Computed values

| Compound | System | Theory | Remark | Result |
|---|---|---|---|---|
| Zn at the coincidence interface of Rh(111) with N-terminated TiN(111) | one solute atom per 1.00 nm², matched at 16:13 surface cells, rotated by 13.9°, TiN strained by -0.4% and -0.4% | RPBE | not checked against measurements; an idealized interface, with no sites tried inside the TiN | segregation energy from a substitutional site in bulk Rh (negative if bound) (most stable site) -0.37 eV |
| fcc Rh symmetric tilt Σ5 (310)/[001] GB with Nb solute | solute on the Rh site 2.3 Å away from the interface plane, boundary area of 0.91 nm² per solute atom | r2SCAN meta-GGA | this method missed its lab check | segregation energy from a substitutional site in bulk Rh (negative if bound) -0.14 eV |